| Crystal | Case | Functional | Remark | Result |
|---|---|---|---|---|
| Si(100)-(2×1), with one H on each dimer atom | reaction Si-H* + HfCp(NMe2)3 → Si-NMe2* + HfH(C5H5)(NMe2)2 (ligand's swap with surface hydrogen), 1.18 nm² cell | HSE06-D3(BJ)//r²SCAN+rVV10 | not checked against measurements; a lower path may exist | Ea from the adsorbed state 1.20 eV; saddle-point energy relative to the separated reactants 0.39 eV; reverse barrier from the adsorbed products 0.86 eV; ΔE‡_overall, largest rise from any state to a subsequent one, desorption step included 1.20 eV |
| hydroxylated (101) face of α-cristobalite (SiO₂) bearing 4.9 Q³ silanols per nm² | etch step (*O)3Si(CF3) + HF(g) + H2O(g) → (*O)2SiF(CF3) + *OH + H2O(g) (HF breaking the Si-O back bond, with H2O as the proton's relay), 1.63 nm² cell | HSE06-D3(BJ)//r²SCAN+rVV10 with a ωB97M-V cluster correction | r2SCAN+rVV10 missed its lab check on barriers; a lower path may exist; the saddle may be that of another motion | Ea (from the adsorbed state) 1.57 eV; relative TS energy (separated reactants = 0) 0.32 eV |